Calculated properties

Ca3Cr2O8 (#5)
functional: r2SCAN+U
formation energy: -2.6 eV per atom

SrLaPt2P2 (#164)
functional: r2SCAN
formation energy: -1.4 eV per atom

C3H8CuN2O4 (#14)
functional: r2SCAN+rVV10
formation energy: -0.4 eV per atom

Pd2InAl (#123)
functional: r2SCAN
formation energy: -0.7 eV per atom